First-principles data

Crystal; Space group; System; Method; Remark; Result
Hf3NbAl2; P-3m1; W substituting for Hf (11-fold site), 1 in 18; r2SCAN meta-GGA; doubtful; unit cell dimension c 5.800 Å
Nb2Sn3Pb; Fdd2; -; r2SCAN meta-GGA; -; formation energy from the elements -0.06 eV per atom